First-principles data

| Compound | Space group | System | Theory | Remark | Result | experimental value |
|---|---|---|---|---|---|---|
| CuBiBr4 | R-3m | - | PET-MAD-S 1.6 (machine-learned potential) | - | C11 27.12 GPa; C12 24.99 GPa; C13 19.72 GPa; C33 27.41 GPa; C44 11.67 GPa | - |
| Hg3S2Se | P3m1 | - | PBEsol | - | atomic volume 27 Å^3/atom | - |
| MgCr2Nb2O9 | Cmc2_1 | - | r2SCAN | - | total magnetic moment per atom 0.4 μB/atom | - |
| Ga2AlPAs2 | P3m1 | +2.4% uniaxial strain along [0001], other dimensions held | MACE-MPA-0 (machine-learned potential) | - | E_strain 5.537 meV/atom; axial stress under uniaxial loading (tensile positive) 3.202 GPa | - |
| Na2TeO | P31m | - | PBE | doubtful: the gap is so narrow that the bands may be crossed or inverted | calculated minimum direct band gap 0.867 eV | - |
| MgZnO2 | R3m | +2% biaxial strain in the (0001) plane | rigid-ion Morse (force field) | - | atomic volume 12 Å^3/atom | - |
| ZnCdTe2 | P3m1 | -2.25% uniaxial strain along [11-20] | HSE06@PBE | - | calculated minimum direct band gap 1.253 eV | - |
| HfZrSnS6 | P3m1 | - | PBE | - | directionally averaged hole effective mass (harmonic mean) 0.699 mₑ | - |
| SnSi13 | R3 | - | GFN1-xTB (tight binding) | - | conduction-band effective mass 0.40 mₑ | - |
| copper indium telluride (CuInTe2) | R-3m | - | WC | - | enthalpy of formation -0.1 eV/atom | CuInTe2 (I-42d): formation enthalpy -107.1 kJ/mol |
| InGa2AlP4 | Pm | - | PBEsol | doubtful | conduction-band effective mass 0.30 mₑ | - |
| cobalt monosilicide (CoSi) | F-43m | - | TPSS | - | electronic density of states near the Fermi level (within about 0.2 eV) 0.474 states/eV per atom; ⟨v_F⟩ 6.011 10⁵ m/s | - |
| Li2TaPO6 | P4/m | at 4 GPa | MACE-MPA-0+D3(BJ) (machine-learned potential) | - | wavenumber of the lowest-lying optical phonon at the Brillouin zone centre (negative if imaginary) -493.0 cm⁻¹ | - |
| InB2N2Sb | Cm | - | PBEsol | - | enthalpy of formation 0.1 eV/atom | - |
| Al4TeSe2S | P3m1 | - | PBE+D4 | - | atomic volume 25 Å^3/atom | - |
| delta-Al3Ni2 | - | +0.8% uniaxial strain along [0001] | PW91 | - | electronic density of states near the Fermi level (within about 0.2 eV) 0.266 states/eV per atom | - |
| LiLaVAs2 | Pmmm | - | LDA | - | enthalpy of formation -0.7 eV/atom | - |
| ZrNbSiGe | Pmm2 | - | LDA | - | enthalpy of formation -0.5 eV/atom | - |
| Li2Sr6SbAsO12 | R-3 | +1.6% biaxial strain in the (11-20) plane | r2SCAN | - | lattice constant c 11.24 Å; crystal density 5.057 g/cm³; mean distance to the closest neighbouring atom 2.101 Å; shortest As–X distance (X in the first shell) 1.873 Å; longest As–neighbour distance in the first coordination sphere 1.879 Å; lattice strain Δd/d_0 of the (11-20) planes -0.994 % | - |
| MnCoNi4Al4 | P4mm | +3% biaxial strain in the (001) plane, other dimensions held | LDA | - | electronic density of states near the Fermi level (within about 0.2 eV) 0.543 states/eV per atom; spin polarisation near the Fermi level 1.42 %; largest on-site spin moment 3.212 Bohr magnetons | - |
| HfTa2TiSi4 | Pmmm | - | PW91 | - | electronic density of states near the Fermi level (within about 0.2 eV) 0.482 states/eV per atom | - |
| W2S3Se | - | 2D sheet, +3% uniaxial strain along a shortest lattice vector, other dimensions held | LDA | - | E_strain 11.01 meV/atom; in-plane uniaxial stress (+ tensile, − compressive) 4.094 N/m | - |
| Cd4N6ICl | C2 | - | PET-OMat-S (machine-learned potential) | doubtful: it relaxed to a cell whose proportions differ from the given one's by over 8%; without LO-TO splitting | highest-frequency Γ mode without LO–TO splitting 962 cm⁻¹ | - |
| YSc2InN4 | I-4m2 | +0.75% biaxial strain in the (001) plane | PET-OMAD-S+D3(BJ) (machine-learned potential) | - | atomic volume 12 Å^3/atom | - |
| tungsten mononitride (WN) | Fm-3m | - | TPSS | - | electronic density of states near the Fermi level (within about 0.2 eV) 0.661 states/eV per atom; ⟨v_F⟩ 8.034 10⁵ m/s | - |
| InSc5N6 | R3 | on the lattice of InGa5N6 | PBE | - | conduction-band effective mass 1.38 mₑ | - |
| cristobalite silica | P4_12_12 | - | SevenNet-0 (machine-learned potential) | - | structural energy difference relative to the C2221 form -2.10 meV/atom | - |
| LiGaSSe | P-6m2 | - | PBE+D3(BJ) | - | atomic volume 22 Å^3/atom | - |
| FeCoNi2 | R-3m | - | PBE | - | electronic density of states near the Fermi level (within about 0.2 eV) 1.041 states/eV per atom; ⟨v_F⟩ 3.086 10⁵ m/s; spin polarisation near the Fermi level -62.44 %; largest on-site spin moment 2.403 Bohr magnetons | - |
| AgAu2In | F-43m | - | MACE-MPA-0 (machine-learned potential) | - | wavenumber of the lowest-lying optical phonon at the Brillouin zone centre (negative if imaginary) 79.17 cm⁻¹ | - |
| Sc4YN5 | I4/mmm | -1% uniaxial strain along [001] | PBEsol | - | electronic density of states near the Fermi level (within about 0.2 eV) 0.029 states/eV per atom; E_strain 1.467 meV/atom; axial stress under uniaxial loading (tensile positive) -3.872 GPa | - |
| In2CS | P3m1 | +2% biaxial strain in the (0001) plane, other dimensions held | PBE | - | calculated E_gap 0.0 eV | - |